Within DFT (r2SCAN), a Li dopant on a Pt site in PtCu3 (Pm-3m, #221) (1 in 8) is found to have an average DOS within approximately ±0.4 eV of the Fermi level of 0.374 states/eV per atom.
A Ni dopant on an Au site (site 1 of 3) in Au5Cu3 (Cmmm, #65) (1 in 20) was studied in hybrid DFT (HSE06), where its average DOS within approximately ±0.4 eV of the Fermi level equals 0.238 states/eV per atom.
Pb substituting for Al in Ta2NiAl3 (R-3m) (1 in 12) was studied in optB88-vdW, where its average DOS within approximately ±0.4 eV of the Fermi level equals 0.501 states/eV per atom.
A Re dopant on a Mo site in D019 MoCo3 (P63/mmc, #194) (1 in 6) was studied in DFT-PBEsol, where its lattice parameter along the a axis equals 5.035 Å, its c-axis lattice parameter equals 4.028 Å, its mean dopant-site bond length (CN = 12) equals 2.501 Å and its change in average atomic volume equals -0.232 %.
Within PET-MAD-S 1.6 (machine-learned potential), BeCu3Se2Te2 (C2, #5) is found to have a volume of 21.8 Å³ per atom.
Ba2SnBi2 (Immm, #71) was studied in r²SCAN+D3(BJ), where its average DOS within approximately ±0.2 eV of the Fermi level equals 0.438 states/eV per atom.
K2HfH2F4 (Amm2, #38) was studied in TASK, where its theoretical VBM–CBM gap equals 5.45 eV.
Within r²SCAN+D3(BJ), a sheet of Hf3ZrS8 (R-3m) (2 layers) is found to have a cleavage energy of 0.31 J m⁻².
NbAu2 (Cmcm) was studied in r²SCAN+SOC (remark: doubtful: it includes the strain energy of another functional's geometry), where its formation energy per atom equals -0.16 eV/atom.
Within vdW-DF3-opt1, a Cr dopant on a Mo site (next to 2 Mo, 4 Nb and 2 Ti) in TiNb2Mo5 (I4/mmm, #139) (5% Cr) (remark: doubtful: the k-mesh, or the interpolation on it, may be too coarse) is found to have an average DOS within approximately ±0.4 eV of the Fermi level of 0.805 states/eV per atom.
Within DFT (r2SCAN), MnAlSi (P4/nmm, #129) is found to have a net spin moment of 0.71 μB/atom.
an ordered Mg0.2Cd0.8Se(100) slab (I-4, #82) (9.6 Å film) was studied in DFT (LDA), where its E_vac − E_CBM equals 5.01 eV.